Computed values

| crystal | symmetry | system | theory | remark | result |
|---|---|---|---|---|---|
| zinc-blende boron monophosphide | F-43m, cubic | neutral B self-interstitial, 54 atoms/cell | PBE | doubtful | M_tot per cell 0.259 μB; max. atomic spin moment ms 0.014 μB |
| chalcopyrite copper indium disulfide | - | substitutional Co on the Cu site, substitution level 1/8 | PBEsol | - | M_tot per cell 2.073 μB; max. atomic spin moment ms 1.637 μB |
| CsSbS2 | P21/c | Cl substituting for S (6-fold site), 12.5% Cl | PBE | - | M_tot per cell 1 μB; max. atomic spin moment ms 0.266 μB |
| GeSi13 | R3m | neutral Si vacancy (site 10 of 13), 42-atom cell | r2SCAN | doubtful | M_tot per cell 0.123 μB; max. atomic spin moment ms 0.019 μB |
| BaSrTi2O6 | P4mm | V substituting for Ti (6-fold site), 1 in 6 | AM05 | doubtful: the moment doesn't fit the electron count, so bands are partly filled on this k-mesh | M_tot per cell 0.875 μB; max. atomic spin moment ms 0.686 μB |
| MgCdZnO3 | P3m1 | Cu substituting for Zn, 1 in 4 | PBEsol | - | M_tot per cell 0.999 μB; max. atomic spin moment ms 0.569 μB |
| Li2TaNbO6 | R3, rhombohedral | neutral vacant Li site (site 1 of 2), 40 atoms/cell | mBJ | - | M_tot per cell 1 μB; max. atomic spin moment ms 0.188 μB |
| GaAl2PAs2 | Imm2, orthorhombic | neutral vacant Ga site, 30 atoms/cell | PBE+D3(BJ) | doubtful: the moment doesn't fit the electron count, so bands are partly filled on this k-mesh | M_tot per cell 1.365 μB; max. atomic spin moment ms 0.153 μB |
| Mg3ZnO4 | C2/m, monoclinic | neutral vacant Zn site, 32 atoms/cell | PBEsol | - | M_tot per cell 1.925 μB; max. atomic spin moment ms 0.136 μB |
| zinc-blende GaAs | F-43m | neutral Ga-on-As antisite, 32-atom cell | PBE | doubtful: the moment doesn't fit the electron count, so bands are partly filled on this k-mesh | M_tot per cell 0.889 μB; max. atomic spin moment ms 0.223 μB |
| spinel CdGa2O4 | Fd-3m | neutral Cd vacancy, 28-atom cell | PW91 | - | M_tot per cell 2 μB; max. atomic spin moment ms 0.392 μB |
| Cu2GaAlS4 | I-4 | Ge substituting for Al, 1 in 4 | PBE | doubtful | M_tot per cell 0.089 μB; max. atomic spin moment ms 0.013 μB |
| MgHgS2 | R3m | As substituting for S (next to 1 Hg and 3 Mg), 1 in 14 | r2SCAN | doubtful | M_tot per cell 0.948 μB |
| cristobalite-type boron orthophosphate | I-4, tetragonal | substitutional Sn on the P site, substitution level 1/5 | optB88-vdW | - | M_tot per cell 1 μB; max. atomic spin moment ms 0.166 μB |
| matlockite-type SrFCl | - | substitutional Se on the Cl site, substitution level 1/8 | PBEsol | - | M_tot per cell 1 μB; max. atomic spin moment ms 0.342 μB |
| InAl3O6 | R3, rhombohedral | neutral vacant Al site (site 1 of 3), 40 atoms/cell | PBEsol | - | M_tot per cell 3 μB; max. atomic spin moment ms 0.334 μB |
| YSc2Al2N5 | C2/m | neutral Al vacancy, 30-atom cell | PBE | doubtful: the moment doesn't fit the electron count, so bands are partly filled on this k-mesh | M_tot per cell 0.570 μB; max. atomic spin moment ms 0.143 μB |
| cubic cobalt monogermanide | - | neutral vacant Ge site, 32 atoms/cell | LDA | doubtful: the moment doesn't fit the electron count, so bands are partly filled on this k-mesh | M_tot per cell 3.402 μB; max. atomic spin moment ms 0.358 μB |
| SnGeSiN4 | Pm | neutral Sn vacancy (site 1 of 2), 28-atom cell | PBE+D3 | doubtful: the moment doesn't fit the electron count, so bands are partly filled on this k-mesh | M_tot per cell 3.044 μB; max. atomic spin moment ms 0.529 μB |
| lanthanum dititanate | Cmc21, orthorhombic | substitutional Ga on the Ti site (site 2 of 2), substitution level 1/8 | PBEsol | - | M_tot per cell 1 μB; max. atomic spin moment ms 0.316 μB |
| cubic calcium difluoride | - | neutral vacant Ca site, 24 atoms/cell | LDA | - | M_tot per cell 2 μB; max. atomic spin moment ms 0.183 μB |
| HfZr3O8 | Pmm2, orthorhombic | substitutional Nb on the Zr site (site 2 of 2), substitution level 1/6 | PBEsol | - | M_tot per cell 1 μB; max. atomic spin moment ms 0.716 μB |
| hexagonal InGaO3 | P63/mmc, hexagonal | neutral vacant In site, 30 atoms/cell | PBE+D3(BJ) | - | M_tot per cell 3 μB; max. atomic spin moment ms 0.344 μB |
| Ba2HfZrO6 | P4/mmm, tetragonal | substitutional F on the O site (next to 1 Hf and 1 Zr), x_F = 16.7% | r2SCAN | doubtful: the moment doesn't fit the electron count, so bands are partly filled on this k-mesh | M_tot per cell 0.833 μB; max. atomic spin moment ms 0.225 μB |